First-principles data

crystal	system	functional	remark	result
(0001)-oriented wurtzite Al0.67Sc0.33N between shorted (111)-oriented platinum electrodes	8 cation planes thick, ordered alloy with zigzag chains of the rarer cation, fcc Pt strained to fit the film, abrupt single-domain model, with Mg in place of all the outermost cations at its top interface, polarized away from the top interface, planes counted from the interface that the polarization points away from	r²SCAN+rVV10	not checked against measurements	local cation–anion polar displacement normal to the interface at cation plane 7 0.50 Å; local cation–anion polar displacement normal to the interface at cation plane 8 0.55 Å
a shorted capacitor of tetragonal (P4mm) PbTiO3 (001) between SrO-ended SrRuO3(001) electrodes	17 cation planes thick, ending in TiO2, at -1% biaxial strain, cubic perovskite SrRuO3 strained to fit the film, abrupt single-domain model, planes counted from the interface that the polarization points away from	r²SCAN+rVV10	not checked against measurements	local cation–anion polar displacement normal to the interface at cation plane 7 0.21 Å; local cation–anion polar displacement normal to the interface at cation plane 8 0.23 Å; local cation–anion polar displacement normal to the interface at cation plane 9 0.21 Å; local cation–anion polar displacement normal to the interface at cation plane 10 0.23 Å; local cation–anion polar displacement normal to the interface at cation plane 11 0.21 Å; local cation–anion polar displacement normal to the interface at cation plane 12 0.23 Å